First-principles data

1. Cd₂LaTlSe₄ (#164), carriers: electrons: a model fitted to full electron-phonon transport (PBEsol, on bands fitted to HSE06's) maximum n-type power factor (direction-averaged, from a model fitted to full matrix elements) 3.9 μW/(cm K²)